Calculated properties

BiSbSe2Te (space group Cm, No. 8) by vdW-DF3-opt1 => mixing energy relative to Sb2Se2Te and Bi2Se2Te in the R3m structure 1.846 meV/atom